DFT results

GGA-PBEsol predicts that SiTeS [I212121] has a longitudinal speed of sound in a polycrystal of 3.312 km/s, a transverse speed of sound in a polycrystal of 1.983 km/s and an elastic Debye temperature of 216.9 K.

r2SCAN+rVV10 predicts that TaRuCoMg [F-43m] has an energy of formation of -0.23 eV per atom.

optB88-vdW predicts that Cu2In [Fd-3m] has a density of states within about 0.2 eV of the Fermi level of 0.263 states/eV per atom.

RPA@r2SCAN predicts that ScInAlGaN4 [Cm] has an energy of formation of -0.78 eV per atom.

GGA-PBEsol predicts that Ti2N (dititanium nitride) [P-3m1] has a resistivity times mean free path, ρλ (in the basal plane) of 8.281 10⁻¹⁶ Ω m² and a resistivity times mean free path, ρλ (along c) of 6.774 10⁻¹⁶ Ω m².

TPSS gives MgCdS2 [P-4m2] (-3.6% biaxial strain in the (001) plane) a calculated band gap of 2.21 eV.

DD-r2SCANH predicts that NaKSeO4 [I-4] has a calculated band gap of 9.19 eV.

rSCAN predicts that NaKF2 [R-3m] (remark: doubtful: it includes the strain energy of another functional's geometry) has an energy of formation of -2.89 eV per atom.

GGA-PBEsol gives TiMoN [Imma] a density of states within about 0.2 eV of the Fermi level of 0.609 states/eV per atom, a shear modulus (Hill average) of 112.6 GPa, a Young's modulus (Hill average) of 290.8 GPa, a Drude plasma energy (mean over directions) of 3.980 eV, a resistivity times mean free path, ρλ (mean over directions) of 11.47 10⁻¹⁶ Ω m² and a Poisson's ratio (Hill average) of 0.291.

r²SCAN predicts that MnC2 [P6/mmm] (with the lattice vectors of MnB2) has a mean distance to the nearest neighbour of 1.923 Å and a mean distance from the C site to its 3 nearest neighbours of 1.735 Å.

MACE-MPA-0 (machine-learned potential) gives CrWPt10 [I4/mmm] a bulk modulus of 254 GPa.

GGA-PBEsol predicts that ScVO4 (scandium vanadate) [P2/c] has a shear modulus (Hill average) of 60.84 GPa, a Young's modulus (Hill average) of 162.5 GPa, an energy relative to the I41/a structure of 19.98 meV/atom, a Poisson's ratio (Hill average) of 0.336 and a longitudinal speed of sound in a polycrystal of 7.481 km/s.

LDA predicts that LaYV2O8 [I-4m2] has a highest zone-centre vibration of the computed cell of 897.0 cm⁻¹ and an energy of mixing from YVO4 and LaVO4 in the I41/amd structure of 18.69 meV/atom.

optB88-vdW gives Nb2Mo3N5 [P-6m2] (with the lattice vectors of W2Mo3N5) a calculated band gap of 0.00 eV.

LDA gives Sc2ZrIn [P4/mmm] ((001) plane strained biaxially by -2%) (remark: doubtful) an energy relative to the unstrained cell of 3.930 meV/atom.

LDA predicts that AlBN2 [P-4m2] ((110) plane strained biaxially by +1.5%) has an energy relative to the unstrained cell of 5.162 meV/atom and a mean in-plane stress, positive in tension of 6.859 GPa.

rVV10 predicts that Ta2CSe2 [R-3m] has an elastic constant C33 of 61.46 GPa, an elastic constant C44 of 9.83 GPa and a Poisson's ratio (Hill average) of 0.272.

vdW-DF2 gives VPdAl2 [P4/mmm] (remark: without LO-TO splitting) a top optical phonon of 323 cm⁻¹.

DD-r2SCANH gives chalcopyrite zinc germanium arsenide (-1% axial strain in the [100] direction) a calculated smallest direct gap of 0.937 eV. Experimentally, unstrained ZnGeAs2 (chalcopyrite, I-42d) has a band gap of 1.15 eV (at Γ).

rVV10 gives Cd2MnI5Cl [Cm] a net moment of 0.56 μB per atom.

HISS gives Pb3GeSi6 [R3m] a density of states within about 0.2 eV of the Fermi level of 0.038 states/eV per atom.

LDA gives Ru3P2 [P-3m1] (remark: doubtful: it includes the strain energy of another functional's geometry) an energy of formation of -0.49 eV per atom.

GGA-PBEsol gives InPS [P21/m] an energy of formation of -0.30 eV per atom.

GGA-PBEsol predicts that LaYPS [R3m] has an elastic constant C13 of 66.49 GPa, an elastic constant C33 of 133.9 GPa, an elastic constant C44 of 74.97 GPa, a Drude plasma energy (mean over directions) of 4.705 eV, a Drude plasma energy (in the basal plane) of 4.628 eV and a Drude plasma energy (along c) of 4.855 eV.